Computed values

orthorhombic GaTaO4 (gallium orthotantalate) (Pna21), (100) face, t_film = 8.4 Å
functional: TM
electron affinity χ: 4.44 eV

monoclinic BiIn3Se6(010) slab (P21/m), t_film = 4.1 Å
functional: r2SCAN+rVV10
electron affinity χ: 4.06 eV

ordered Sn0.5Ge0.5Bi2Te4, substitutional Sb on the Bi site (site 1 of 2) in a sheet, 25% Sb doping
functional: N12-SX
electron affinity χ: 3.95 eV

rhombohedral NdAlH6(11-20) slab (R-3m), t_film = 15.7 Å
functional: PBEsol
remark: doubtful
electron affinity χ: 4.49 eV